Simulation summary

Crystal; Symmetry; System; Theory; Remark; Ideal compressive strength (first maximum of the true stress) [GPa]; Compressive strain (L_0 − L)/L_0 at the stress peak [%]; Ideal strength normalized by Young's modulus
GaSb; F-43m; in compression along [110], other stresses relaxed; DFT (r2SCAN); not checked against measurements; 16.0; 14.6; 0.180